Calculations on a neutral phosphorus monovacancy (site 2 of 5) in triclinic Nb₅TaAsP₅ in P1 (supercell size: 48 atoms) with r2SCAN meta-GGA yield an average displacement of first-nearest-neighbor atoms away from the defect site of 0.023 Å and a maximum host-atom displacement Δr_max of 0.066 Å.